{"compound": "InZr3N2 (indium zirconium nitride)", "space_group": "No. 194", "system": "(10-10)-oriented surface", "method": "r2SCAN", "remark": "on (10−10), with the saddle 0.12 eV below the gas", "kinetic barrier to dissociative adsorption of NH3 gas with the r2SCAN meta-GGA [eV]": 0.00}
{"compound": "Sr7AgSn8F48 (strontium silver tin fluoride)", "space_group": "No. 139", "method": "r²SCAN0", "remark": "the magnetic order is undecided", "maximum local moment m_max [μ_B]": 0.72, "μ0M [T]": 0.01}
{"compound": "hexagonal La2O3", "space_group": "P-3m1", "method": "HSE06", "ion-clamped dielectric constant": 4.16, "minimum optical phonon frequency at q = 0 [cm-1]": 103, "max. Gamma-point phonon frequency (incl. LO/TO splitting) [cm-1]": 570, "experiment": "electronic permittivity = 4 (refractive index squared)"}
{"compound": "MnFe4Si3", "space_group": "Cmcm", "method": "r2SCAN", "calculated density [g/cm3]": 6.46, "ΔE vs. competing phases [meV atom⁻¹]": -7, "cohesive energy of the solid [eV/atom]": 4.78, "DOS at EF [per eV per atom]": 0.42}
{"compound": "Ti-Nb-Ir compound Ti5NbIr6", "space_group": "No. 71", "system": "neutral titanium vacancy", "method": "r2SCAN", "change in net magnetic moment per vacancy [μ_B]": 0.00}
{"compound": "Pt2SeS(110) surface", "space_group": "No. 115", "method": "RPBE", "remark": "on (110), C next to Pt, O to S", "RPBE dissociative adsorption energy of CO2 (adjacent fragments) [eV]": 1.79}
{"compound": "Mg16TiAl12", "space_group": "I-43m", "system": "element: Ti", "method": "r²SCAN, harmonic", "r2SCAN frequency of the lowest optical mode at Γ (negative values denote imaginary frequencies) [cm-1]": 93, "ω_max(Γ) (r2SCAN, no LO-TO splitting) [cm-1]": 353, "lowest cell-doubling phonon frequency (r2SCAN, negative if imaginary) [cm-1]": 47, "most negative vibrational frequency with the r2SCAN meta-GGA (0 if all frequencies are real) [cm-1]": 0, "phonon cutoff frequency from r2SCAN [cm-1]": 353, "⟨ωph⟩ (r2SCAN) [cm-1]": 204}
{"compound": "Y-Ir-Al compound Y2Ir3Al5", "space_group": "No. 72", "method": "r2SCAN", "formation enthalpy [eV/atom]": -0.94}
{"compound": "Ba-Ir compound Ba5Ir2", "space_group": "No. 15", "method": "r2SCAN", "formation enthalpy [eV/atom]": -0.17}
{"compound": "chalcopyrite-ordered Ga2SbAs", "method": "RPBE", "H adsorption energy (RPBE) [eV]": 0.76}
{"compound": "Y3CBi", "space_group": "Cmmm", "method": "r2SCAN", "formation enthalpy [eV/atom]": -0.71}
{"compound": "Rh-In compound Rh7In3", "space_group": "No. 11", "method": "r2SCAN", "net magnetization [μB per atom]": 0.00}
{"compound": "rhombohedral SmOF", "method": "r2SCAN", "remark": "4f moments left out", "net magnetization [μB per atom]": 0.00}
{"compound": "CuTa2S4 (copper tantalum sulfide)", "space_group": "No. 156", "method": "optB86b-vdW", "net magnetization [μB per atom]": 0.00}
{"compound": "Cu3TaSe2S2", "space_group": "No. 35", "method": "HSE06", "computed lowest direct bandgap [eV]": 3.23, "computed fundamental gap including spin–orbit effects [eV]": 2.63, "calculated density [g/cm3]": 5.43, "ΔE vs. competing phases [meV atom⁻¹]": -1}
{"compound": "CaLu2O4", "space_group": "Pnma", "system": "(001) surface", "method": "r²SCAN+rVV10", "ionization potential [eV]": 5.71}